DFT (r2SCAN) run on Ta3W2Fe (P4/mmm) finished: normalized volume derivative of the magnetic moment, (V/M)(dM/dV) = 3.19, hydrostatic bulk modulus = 235 GPa
DFT (r2SCAN) run on Fe3Sb12Zn (No. 148) finished: normalized volume derivative of the magnetic moment, (V/M)(dM/dV) = 4.76, hydrostatic bulk modulus = 52.0 GPa
DFT (r2SCAN) run on Bi2Ge2MnPt7 (No. 139) finished: normalized volume derivative of the magnetic moment, (V/M)(dM/dV) = 0.24, hydrostatic bulk modulus = 133 GPa
DFT (r2SCAN) run on DyGa4Ti2 (No. 139) (remark: 4f moments left out) finished: normalized volume derivative of the magnetic moment, (V/M)(dM/dV) = 1.21, hydrostatic bulk modulus = 102 GPa
DFT (r2SCAN) run on Fe2NiPt6 (No. 69) finished: normalized volume derivative of the magnetic moment, (V/M)(dM/dV) = 0.39, hydrostatic bulk modulus = 238 GPa
DFT (r2SCAN) run on FeNbTi3 (No. 12) finished: normalized volume derivative of the magnetic moment, (V/M)(dM/dV) = 6.82, hydrostatic bulk modulus = 126 GPa
DFT (r2SCAN) run on Hf6VSb2 (P-62m) finished: normalized volume derivative of the magnetic moment, (V/M)(dM/dV) = 7.90, hydrostatic bulk modulus = 115 GPa
DFT (r2SCAN) run on PdPt6V (No. 123) finished: normalized volume derivative of the magnetic moment, (V/M)(dM/dV) = 3.25, hydrostatic bulk modulus = 252 GPa